When Li2PbO3 (C2/c) is calculated with DFT-PBE, the avg. distance from Pb to its 6 NNs is 2.198 Å.